According to DFT (LDA), a (100) slab of Al5P2Sb3 [#119] (8.3 Å slab) has an ionization energy of 5.04 eV.
According to DFT (LDA), a (111) slab of Rb2ReI6 [#225] (6.5 Å slab) (remark: not the ground state; doubtful: it includes the strain energy of another functional's geometry) has a surface energy of 0.09 J/m².
According to vdW-DF2, a (11-20) slab of Sr2AuN [#166] (7.6 Å slab) has a calculated band gap of 0.27 eV.
At the HSE03 level, a (001) slab of AuAl8 [#139] (8.0 Å slab) (remark: doubtful: it includes the strain energy of another functional's geometry) shows a surface energy of 0.99 J/m².
According to DFT-PBEsol, B_Si (site 1 of 2) in MgZnSiO4 [#8] (1/4 substitution) has a net spin moment of the cell of 1 μB and a largest spin moment on one atom of 0.265 μB.
At the rVV10 level, HfSn3S3Se5 [#156] shows a calculated widest gap near the Fermi level of 0.417 eV and a calculated gap between filled and empty levels of 0.417 eV.
At the DFT-HSE06 level, the (11-20) surface of Pt2AuCu [P63/mmc] (6.9 Å film) (remark: doubtful: it includes the strain energy of another functional's geometry) shows a surface energy of 1.64 J/m².
According to rVV10, a sheet of Zr2TaSe6 [C2/m] (2 layers) has a cleavage energy of 0.40 J/m².
According to r²SCAN+SOC, neutral V_Sr in SrPtZn [#129] (24-atom host supercell, chemical potentials taken from the elemental phases) has a formation energy of 2.88 eV.
At the DFT-PBEsol level, Ca2BiSb [R3m] shows a density of states within about 0.2 eV of the Fermi level of 0.199 states/eV per atom, a mean Fermi velocity of 2.901 10⁵ m/s, a shear modulus (Hill average) of 14.69 GPa, a Young's modulus (Hill average) of 38.69 GPa, an elastic constant C11 of 56.67 GPa and an elastic constant C12 of 33.33 GPa.
According to DFT-HSE06, the (100) surface of La4HfAs5 [I4] (18.8 Å film) has a calculated band gap of 0.00 eV.
According to PBEsol+DMFT, CrIr3 [Pm-3m] has a largest lasting moment of a d shell in the paramagnet of 1.100 μB, a largest instantaneous moment of a d shell of 2.311 μB and a mass enhancement of the quasiparticles of 1.784.
At the DFT-HSE06 level, a (11-20) slab of SrAuBi [#187] (14.3 Å slab) shows a density of states within about 0.2 eV of the Fermi level of 0.192 states/eV per atom.
According to DFT-PBEsol, neutral V_Sc (site 4 of 4) in Sc4In2AlN7 [#8] (42-atom host supercell, chemical potentials taken from the elemental phases) has a formation energy of 9.02 eV.
At the HSE06+D3 level, a sheet of GeSSe [Pmm2] (3 layers) shows a calculated smallest direct gap of 0.801 eV.
At the PET-OMat-S (machine-learned potential) level, Ti_Sc in Sc2NiAl8 [#123] (1/8 substitution) shows a substitution energy of 0.37 eV.